DFT results

transition-state theory on rev-vdW-DF2//r2SCAN+rVV10 run on bare Ru(0001), reaction [C6H15O3Si]* + HfI4 → I* + [C6H15O3Si]HfI3* at a full inhibitor layer of trimethoxy(propyl)silane (bound by Si(nPr)(OMe)3 → SiC6H15O3* + ½ H2; 1.9 per nm²), 1.57 nm² cell, gas at 10 Pa (remark: not checked against measurements; from a constrained structure, not a true saddle; the top may be a constrained point on the way into the layer; with estimated vibrations) finished: log10 of the first-order rate constant for reaction of the adsorbed species, in s⁻¹, at 250 °C = 10.8
transition-state theory on rev-vdW-DF2//r2SCAN+rVV10 run on amorphous SiO₂ surface bearing 4.1 OH groups per nm², reaction O-H* + Ru(tmm)(CO)3 → O-Ru(CO)3(tmm·H)* (Ru(tmm)(CO)3 = tricarbonyl(trimethylenemethane)ruthenium) at a full inhibitor layer of pivalic acid (bound by tBuCOOH + OH* → C5H9O2* + H2O; 2.8 per nm²), supercell area 1.45 nm², p_gas = 10 Pa (remark: not checked against measurements; one patch of a glass that a learned potential made; the slab has a lower form; with estimated vibrations) finished: log10 of the first-order rate constant for reaction of the adsorbed species, in s⁻¹, at 250 °C = -9.6
transition-state theory on rev-vdW-DF2//r2SCAN+rVV10 run on amorphous Al₂O₃ surface bearing 7.2 OH groups per nm², reaction O-H* + Hf(NMe2)4 → O-Hf(NMe2)3* + HNMe2 (Hf(NMe2)4 = tetrakis(dimethylamido)hafnium) at a full inhibitor layer of ethanol (bound by EtOH + OH* → C2H5O* + H2O; 5.4 per nm²), less one molecule per cell,, supercell area 1.11 nm², p_gas = 10 Pa (remark: not checked against measurements; from a constrained structure, not a true saddle; one patch of a glass that a learned potential made; the slab has a lower form; with estimated vibrations) finished: log10 of the first-order rate constant for reaction of the adsorbed species, in s⁻¹, at 250 °C = -4.5
transition-state theory on optB88-vdW//r2SCAN+rVV10 run on amorphous Si₃N₄ with surface densities of 4.3 NH₂ and 4.3 NH per nm², reaction [C2H3O2]* + Hf(NMe2)4 → NMe2* + [C2H3O2]Hf(NMe2)3 (Hf(NMe2)4 = tetrakis(dimethylamido)hafnium) at a full inhibitor layer of acetic acid (bound by AcOH + NH2* → C2H3O2* + NH3; 4.3 per nm²), supercell area 1.16 nm², p_gas = 10 Pa (remark: not checked against measurements; an unconfirmed saddle; its edge-sharing tetrahedra may be unusually reactive; one patch of a glass that a learned potential made; the slab has a lower form; with estimated vibrations) finished: log10 of the first-order rate constant for reaction of the adsorbed species, in s⁻¹, at 250 °C = -8.4
transition-state theory on rev-vdW-DF2//r2SCAN+rVV10 run on bare W(110), reaction SiH3(nBu) → C4H11Si* + H* (by C-H scission; SiH3(nBu) = butylsilane), 1.13 nm² cell, gas at 10 Pa (remark: this method missed its lab check on sticking probabilities; a lower path may exist; with estimated vibrations) finished: log10 of the first-order rate constant for reaction of the adsorbed species, in s⁻¹, at 250 °C = 5.9
transition-state theory on optB88-vdW//r2SCAN+rVV10 run on Cu(111) (clean surface), reaction Ru(tmm)(CO)3 → Ru(tmm)(CO)2* + CO* (Ru(tmm)(CO)3 = tricarbonyl(trimethylenemethane)ruthenium) at a full inhibitor layer of 1-octanethiol (bound by OctSH → C8H17S* + ½ H2; 6.1 per nm²), less one molecule per cell,, supercell area 1.48 nm², p_gas = 10 Pa (remark: not checked against measurements; a higher saddle may lie on the way; an unconfirmed saddle; the inhibitors move aside, over an unknown barrier; with estimated vibrations) finished: log10 of the first-order rate constant for reaction of the adsorbed species, in s⁻¹, at 250 °C = -20.5
transition-state theory on optB88-vdW//r2SCAN+rVV10 run on amorphous HfO2 with 6.7 OH per nm², reaction O-H* + HfCl4 → O-HfCl3* + HCl at a full inhibitor layer of HCOOH (bound by HCOOH + OH* → CHO2* + H2O; 6.7 per nm²), less one molecule per cell,, 1.19 nm² cell, gas at 10 Pa (remark: not checked against measurements; from a constrained structure, not a true saddle; one patch of a glass that a learned potential made; with estimated vibrations) finished: log10 of the first-order rate constant for reaction of the adsorbed species, in s⁻¹, at 250 °C = -9.0
transition-state theory on optB88-vdW//r2SCAN+rVV10 run on Mo(110) (clean surface), reaction MoO2Cl2 → MoOCl2* + O* at a full inhibitor layer of hexafluoroacetylacetone (enol) (bound by Hhfac → C5HO2F6* + ½ H2; 2.6 per nm²), supercell area 1.54 nm², p_gas = 10 Pa (remark: not checked against measurements; from a constrained structure, not a true saddle; other bonds change too; the inhibitors move aside, over an unknown barrier; the rate leaves out the wait in a deeper state, so may be far too fast; the top may be a constrained point on the way into the layer; with estimated vibrations) finished: log10 of the first-order rate constant for reaction of the adsorbed species, in s⁻¹, at 400 °C = 3.3
transition-state theory on optB88-vdW//r2SCAN+rVV10 run on TiN(100) (clean surface), reaction [C5H4N]* + Ru(chd)(CO)3 → [C5H4N]Ru(chd)(CO)2* + CO (Ru(chd)(CO)3 = tricarbonyl(1,3-cyclohexadiene)ruthenium) at a full inhibitor layer of pyridine (bound by pyridine → C5H4N* + ½ H2; 4.5 per nm²), supercell area 1.78 nm², p_gas = 10 Pa (remark: not checked against measurements; from a constrained structure, not a true saddle; its electronic state is in doubt; with estimated vibrations) finished: log10 of the first-order rate constant for reaction of the adsorbed species, in s⁻¹, at 250 °C = -50.4